Computed values

At the MACE-MPA-0 (machine-learned potential) level, α-NbO2 (space group I41/a) (+1.2% shear strain between [001] and [110]) (remark: without LO-TO splitting) shows a highest zone-center phonon of 626 cm⁻¹.